Computed values

r2SCAN with spin-orbit coupling, by independent particles and with the shift to HSE06's gap, at 589 nm predicts that rhombohedral Ca2Pt3O8 in R-3m, #166 (gap: HSE06, wavelength: 589, thickness: 500) has a refractive index n at 589 nm with SOC (below the direct band gap) of 2.28 and a birefringence Δn at 589 nm for a photon energy below the direct gap with spin-orbit coupling included of 0.237.
r2SCAN with spin-orbit coupling, by independent particles and with the shift to HSE06's gap, at 589 nm predicts that triclinic BiZn2VO6 in P-1, #2 (gap: HSE06, wavelength: 589, thickness: 500) has a refractive index n at 589 nm with SOC (below the direct band gap) of 2.22 and a birefringence Δn at 589 nm for a photon energy below the direct gap with spin-orbit coupling included of 0.063.